Compound	Case	Theory	Remark	Bond dissociation energy at 0 K [eV]
the gas-phase dissociation Fe(CO)3(thf) → Fe(CO)3 + THF	thf: tetrahydrofuran	PBE0-D3(BJ)//ωB97X-D3(BJ)	not checked against measurements	1.01